First-principles data

Measurements on Li2NH (cubic) find a formation enthalpy of -221 kJ/mol (298 K).
Q: What does DFT (PBE) give for Li2NH (Pnma)?
A: The heat of formation is -0.50 eV/atom.

Q: What does DFT (r2SCAN) give for hexagonal intermetallic LuMgGa (P-62m, #189)?
A: The crystallographic density Dx is 7.02 g/cm³, the energy relative to the most stable decomposition products is -29 meV/atom, the cohesive energy of the solid is 3.47 eV/atom and the density of states at the Fermi level is 0.11 per eV per atom.

Q: What does r2SCAN+U give for trirutile iron tellurate?
A: The crystallographic density Dx is 5.72 g/cm³.

Task: estimate the derived from the RPA on formation and cohesion (on PBEsol's orbitals) result for tetragonal Cu3AsS4.
Answer: RPA formation energy per S atom -0.53 eV

Task: estimate the DFT (r2SCAN) result for cubic BaY2O4 (barium yttrium oxide) (Fd-3m, #227).
Answer: crystallographic density Dx 5.10 g/cm³, energy relative to the most stable decomposition products 31 meV/atom and cohesive energy of the solid 6.65 eV/atom

Q: What does DFT (r2SCAN) give for monoclinic silver barium fluoride (AgBaF6) (C2/m, #12)?
A: The heat of formation is -2.25 eV/atom.

Task: estimate the r2SCAN+rVV10 result for orthorhombic Ta3WBTe4 (Ima2, #46) (without spin polarization).
Answer: average volume per atom 24.5 A^3/atom

Task: estimate the r2SCAN+rVV10 result for tetragonal AcBi2O4I (P4/mmm, #123).
Answer: heat of formation -2.08 eV/atom

Task: estimate the rev-vdW-DF2 result for triclinic POI2Br (P-1, #2).
Answer: total magnetic moment per atom 0.00 μ_B/atom

Task: estimate the DFT (r2SCAN) result for Li2RaSi2 (I4/mmm).
Answer: average volume per atom 23.4 A^3/atom

Q: What does hybrid DFT (HSE06) give for LuNiP (F-43m)?
A: The calculated minimum vertical gap between the valence and conduction bands is 1.58 eV.

Q: What does DFT (r2SCAN) give for hexagonal intermetallic Zr5Ti (P-62m, #189)?
A: The average volume per atom is 22.4 A^3/atom.

Q: What does DFT (r2SCAN) give for trigonal ordered CaGa1.5Al0.5 (P3m1, #156)?
A: The heat of formation is -0.54 eV/atom.

Task: estimate the DFT (r2SCAN) result for tetragonal barium praseodymium iron oxide (BaPrFe2O6) (I4/mmm, #139).
Answer: heat of formation -2.45 eV/atom

Task: estimate the DFT-LDA result for hexagonal Mg3Ir(CN)3 (P63/m, #176).
Answer: crystallographic density Dx 4.57 g/cm³

Task: estimate the DFT (PBE) result for orthorhombic intermetallic UPt2 (Cmcm, #63).
Answer: total magnetic moment per atom 0.00 μ_B/atom

Task: estimate the r2SCAN+U result for orthorhombic zinc manganese oxide (Zn3MnO4) (Pmn21, #31) (remark: the magnetic order is undecided).
Answer: total magnetic moment per atom 0.62 μ_B/atom

Q: What does PBEsol against the same mixture give for orthorhombic VO (vanadium monoxide) (Pmmn, #59) (compare: mixture)?
A: The ΔE vs. competing-phase mixture (PBEsol) is 158 meV/atom.

Q: What does r2SCAN+rVV10 give for monoclinic intermetallic LaBi2 (C2/m, #12)?
A: The total magnetic moment per atom is 0.00 μ_B/atom.

Q: What does DFT (r2SCAN) give for rhombohedral potassium silver indium fluoride (K2AgInF6) (R-3, #148)?
A: The crystallographic density Dx is 4.14 g/cm³, the energy relative to the most stable decomposition products is 11 meV/atom and the cohesive energy of the solid is 3.83 eV/atom.

When NaN3 (R-3m) is measured, the formation enthalpy is 21.7 kJ/mol (298.15 K).
Q: What does DFT (r2SCAN) give for rhombohedral sodium azide?
A: The heat of formation is -0.13 eV/atom.

Task: estimate the r2SCAN+rVV10 result for Cr2CClF (P3m1).
Answer: crystallographic density Dx 4.49 g/cm³, energy relative to the most stable decomposition products 54 meV/atom and cohesive energy of the solid 4.71 eV/atom

Task: estimate the DFT (r2SCAN) result for tetragonal Li6NBr3 (I4/m, #87).
Answer: heat of formation -1.22 eV/atom

Q: What does r2SCAN+rVV10 give for orthorhombic KSnCl3 (potassium trichlorostannate) (Pnma, #62)?
A: The crystallographic density Dx is 2.95 g/cm³, the energy relative to the most stable decomposition products is 30 meV/atom and the cohesive energy of the solid is 3.30 eV/atom.